Computed values

| compound | symmetry | case | theory | remark | result |
|---|---|---|---|---|---|
| Sc₃P | Pnma | - | RPBE//rev-vdW-DF2 | not checked against measurements | ΔHf(298 K) from Sc(s) and P(s, black), harmonic approximation -0.804 eV/atom |
| polar o-HfO₂ with 3.12% of the cations replaced by Ba and 1.56% of the O sites left vacant as compensation | - | biaxially strained (-2%) (001) film, one Hf₃₁BaO₆₃ special quasi-random supercell, monodomain state, direction 1 the long axis and direction 3 the polar axis, with P measured from fluorite | r2SCAN+rVV10 | not checked against measurements | stiffness matrix element C11 455 GPa; stiffness matrix element C22 385 GPa; stiffness matrix element C33 408 GPa; stiffness matrix element C23 142 GPa; stiffness matrix element C13 138 GPa; stiffness matrix element C12 191 GPa |
| coherent epitaxial Cu film on Nb(110) | - | - | RPBE | the same calculation in r2SCAN+rVV10 missed its lab check on wetting | formation energy per atom of monolayer 1 relative to the unstrained bulk metal (negative = wetting) -0.18 eV; formation energy per atom of monolayer 2 relative to the unstrained bulk metal 0.15 eV; formation energy per atom of monolayer 3 relative to the unstrained bulk metal 0.28 eV; energy per unit area to cover the bare substrate with one monolayer taken from the bulk metal -0.38 J/m2; binding energy per atom of the first monolayer relative to free atoms (positive = bound) 3.22 eV; energy per atom for the first ML to go subsurface, under the outermost substrate layer 0.85 eV |
| the gas-phase reaction Si(iBu)(OMe)3 → SiH(OMe)3 + Me2C=CH2 | - | - | ωB97M(2)//PBE0-D3(BJ) | not checked against measurements | ΔH‡_298K for a single step 304.9 kJ mol⁻¹ |
| amorphous Ga-Zn oxide (Ga:Zn = 5:1) | - | Ga atom (bonded to 4 O; 3.27 Å from the defect) at an O vacancy (charge +2; the missing O was bonded to 2 Ga and 1 Zn; nearest metals Ga at 2.0 Å, Zn at 2.4 Å, Ga at 2.9 Å, Ga at 3.0 Å and Ga at 3.1 Å) | LAK on r2SCAN geometries | such values missed their lab check; a learned potential made the glass; includes a lasting rearrangement of the glass | ⁷¹Ga NMR quadrupolar coupling parameter C_Q 33.1 MHz |
| amorphous HfO₂ surface at a coverage of 6.7 OH per nm² | - | Cl atom (bonded to Ta) of intact adsorbed TaCl5, adsorbed at an areal density of 0.84/nm² | PBEsol ΔSCF on r2SCAN+rVV10 geometries | not checked against measurements; one small patch, and a learned potential made the glass; a bond of the surface opens | Cl 2p3/2 core-level shift relative to Cl bonded to Ta in gas-phase TaCl₅ (heavy-atom neighbor at 2.27 Å) -2.55 eV |
| amorphous SiO2 with 4.1 OH per nm² | - | Hf atom (in C3H8HfN; bonded to N, and to 4 O of the surface) of the adsorbed product of the step O-H* + (O)2Hf(NEtMe)2* → (O)3Hf(NEtMe)* + HNEtMe (earlier: Hf(NEtMe)4 binds at O-H and loses NEtMe as HNEtMe, then the grafted group loses NEtMe as HNEtMe to another O-H), coverage 0.69 per nm² | r2SCAN+rVV10 | one small patch, and a learned potential made the glass; the surface is metastable, as it has a lower form; the product may have lower forms | length of the Hf–N bond 1.97 Å; shortest Hf–O_surf bond distance 2.01 Å; max. Hf-O bond length (adsorbate-substrate) 2.33 Å; Δz above the uppermost heavy atom of the adsorbate-free surface 0.1 Å |
| diffusion of the Si self-interstitial along the Σ5 (210)[001] symmetric tilt grain boundary in fluorite NiSi2 | - | - | RPBE | not checked against measurements | migration barrier along [001] 0.49 eV; migration barrier along [12̄0] 0.49 eV |
| CoCl2(10-14) | - | reaction Co* + 2 Cl* + 2 Hacac(g) → Co vacancy + Co(acac)2(g) + 2 HCl(g) at a top Co atom (originally bonded to 5 Cl), 1.49 nm² cell | RPBE//r2SCAN+rVV10 | r2SCAN+rVV10 missed its lab check on which materials etch; another spin state is close in energy; its electronic state is in doubt | overall ΔE per removed atom 0.81 eV |
| amorphous In-Ga oxide (In:Ga = 3:1) | - | O atom (bonded to 3 In and 1 Ga; 3.29 Å from the defect) at interstitial H (charge -1; as a hydroxyl; nearest metals In at 2.6 Å, In at 2.8 Å, In at 2.8 Å, In at 2.9 Å and Ga at 3.0 Å) | r²SCAN | such values missed their lab check; a learned potential made the glass; the structure isn't a minimum in HSE06; it may ionize in a larger cell; metals trap two of the electrons, and in HSE06 such forms are almost never as stable as charge +1; includes a lasting rearrangement of the glass | ¹⁷O quadrupole coupling constant (C_Q) -2.56 MHz; asymmetry parameter of the nuclear quadrupole interaction 0.63 |
| a-Ta₂O₅ with a surface OH coverage of 4.7 per nm² | - | reaction Hf(NMe2)4 → HfC8H24N4(H2)* (in which the surface's O-H bond parts, with what it took from the surface in brackets; Hf(NMe2)4 = tetrakis(dimethylamido)hafnium), lateral cell area 1.27 nm², under 10 Pa of gas | transition-state theory on ωB97M-V//r2SCAN+rVV10 | r2SCAN+rVV10 missed its lab check on sticking probabilities; no saddle was found; one patch of a glass that a learned potential made; the product can fall back, so it assumes a further step that takes 1 s; the slab has a lower form | log₁₀ of the net reaction rate per surface site (s⁻¹) at 150 °C, side reactions ignored 4.1; log₁₀ of the net reaction rate per surface site (s⁻¹) at 250 °C, side reactions ignored 4.1; log₁₀ of the net reaction rate per surface site (s⁻¹) at 350 °C, side reactions ignored 3.8; log₁₀ of the net reaction rate per surface site (s⁻¹) at 450 °C, side reactions ignored 0.9 |
| gas-phase dissociation Mo(CO)(CNMe) → Mo(CNMe) + CO | - | CNMe: methyl isocyanide | PBE0-D3(BJ)//ωB97X-D3(BJ) | not checked against measurements; a ground state's spin is unsure | energy required to break the bond at T = 0 K 1.63 eV |
| isolated neutral K–Sr diatomic system | - | lowest-energy state found, separate α and β spatial orbitals | scalar-relativistic r2SCAN | - | total spin squared ⟨S²⟩ at an interatomic distance of 1.2 Å 0.76; total spin squared ⟨S²⟩ at an interatomic distance of 1.3 Å 0.75; total spin squared ⟨S²⟩ at an interatomic distance of 1.4 Å 0.75; total spin squared ⟨S²⟩ at an interatomic distance of 1.5 Å 0.76; total spin squared ⟨S²⟩ at an interatomic distance of 1.6 Å 0.76; total spin squared ⟨S²⟩ at an interatomic distance of 1.8 Å 0.80 |
| Ga₂O₃ in the amorphous phase | - | Ga atom (bonded to 5 O at 1.83 to 2.02 Å), pristine, quenched model 2 | HSE06 on r2SCAN geometries | such values missed their lab check; a learned potential made the glass | ⁷¹Ga NMR quadrupolar coupling parameter C_Q -17.1 MHz |
| gaseous BiH2(OEt) | - | - | PBE0-D3(BJ) | - | μ 1.47 D; HOMO level -7.41 eV; theoretical HOMO-LUMO energy gap 6.22 eV; E_ZPVE 215.7 kJ mol⁻¹; standard molar entropy S°_m(298 K) 347 J/(mol K); harmonic frequency of the strongest IR band 1782 cm⁻¹ |
| missing germanium atom near the interface of pseudomorphic Si₀.₇₅Ge₀.₂₅ on Si(001) | - | 0.7 Å from interface 1 on the Si₀.₇₅Ge₀.₂₅ side, site with 4 Si neighbors | r²SCAN | one site in one model; one charge is only metastable; a nearby site is lower; a lower state of another sort isn't counted; the same calculation in HSE06 missed its lab check | trap energy ET − EV for the +2/+1 transition, with respect to the Si₀.₇₅Ge₀.₂₅ valence band -0.25 eV; trap energy ET − EV for the +1/0 transition, with respect to the Si₀.₇₅Ge₀.₂₅ valence band -0.22 eV |
| m-Hf₀.₅Zr₀.₅O₂ (1̄01) slab in vacuum (P21/c, 8 cation layers) | - | alternating Hf and Zr planes, 3 O replaced by NH per 35 Å² cell on each surface | one-shot HSE06 on r2SCAN+rVV10 orbitals and geometries | not checked against measurements; sensitive to the arrangement of H | change in ionization potential relative to the bare film (from the bulk VBM, averaged over both surfaces) -1.24 eV |
| the gas-phase ligand exchange SiHCl3 + Zn(C2H5)2 → SiHCl2CH2CH3 + Zn(C2H5)Cl | - | - | transition-state theory with Eckart tunneling on PBE0-D3(BJ)//ωB97X-D3(BJ) | not checked against measurements | common logarithm of the high-pressure limiting rate coefficient in cm³ molecule⁻¹ s⁻¹ at 100 °C -24.4; common logarithm of the high-pressure limiting rate coefficient in cm³ molecule⁻¹ s⁻¹ at 200 °C -22.6; common logarithm of the high-pressure limiting rate coefficient in cm³ molecule⁻¹ s⁻¹ at 300 °C -21.3; common logarithm of the high-pressure limiting rate coefficient in cm³ molecule⁻¹ s⁻¹ at 400 °C -20.4 |
| aqueous conversion of [Ce(H2PO4)(H2O)8]³⁺ (tricapped trigonal prismatic, singlet, ligand bound by 1 phosphoryl O, protonated at phosphoryl O ×2) to [Ce(H3PO4)(OH)(H2O)5]³⁺ (capped octahedral, singlet, ligand bound by 1 phosphoryl O, protonated at phosphoryl O ×3) | - | balanced by liquid water; ligand, in any protonation state: phosphate | ωB97M-V/SMD//B3LYP-D4 with 12 explicit outer waters and a learned potential's vibrations | not checked against measurements; unsure by about 10 kJ/mol | standard Gibbs energy difference (products − reactants) at 25 °C 0.0 kJ mol⁻¹ |
| the reaction CH3N(C)CHCHN(CH2)CH2* → CH2N(CH2)CHCH* + CH3NC* on Ni-terminated δ-Ni2Si(100) (axes b < a < c) | - | - | harmonic transition-state theory on rev-vdW-DF2 | this method missed its lab check on barriers | log10 kf(200 °C) in s⁻¹ 0.2; log10 kf(300 °C) in s⁻¹ 2.5; log10 kf(400 °C) in s⁻¹ 4.2; base-10 logarithm of the per-site reverse rate constant in s⁻¹ at 300 °C and unit coverages -1.2 |
| dangling bond of O3≡Si• type near the Si(111)/SiO₂ interface | - | a-SiO₂, 4.8 Å from interface 2, EF at Si VBM, chemical potential from the H₂ molecule | HISS | one site in one model; not checked against measurements | E_form(q = +1) with respect to the H-passivated site 1.92 eV; E_form(q = 0) with respect to the H-passivated site 2.07 eV; E_form(q = -1) with respect to the H-passivated site 4.43 eV |
| reaction MoCp(CO)2(NO)(g) + 6 O2(g) → Mo(s) + 7 CO2(g) + 5/2 H2(g) + NO(g) | - | - | r2SCAN+rVV10//rev-vdW-DF2 | this method missed its lab check, putting depositions too far uphill | ZPE-uncorrected reaction energy (electronic energies only) -22.52 eV; free energy of reaction, ΔGr, at 200 °C and a partial pressure of 1 bar for each gas -24.64 eV; free energy of reaction, ΔGr, at 300 °C and a partial pressure of 1 bar for each gas -25.02 eV; free energy of reaction, ΔGr, at 400 °C and a partial pressure of 1 bar for each gas -25.41 eV |
| adsorbed NH₂ on an isolated S-deficient MoS₂ monolayer, one out of every 16 upper-face S atoms being absent | - | adsorbed without dissociation, 0.72/nm² | ωB97M-V//r2SCAN+rVV10 | not checked against measurements | adsorbate binding energy Eb (more negative = stronger binding) -3.79 eV |
| Lu3Ni2Ge3 | Cmcm | r2SCAN structure, axes a < b < c | r2SCAN+SOC | - | average Fermi velocity 4.47 ×10⁵ m/s |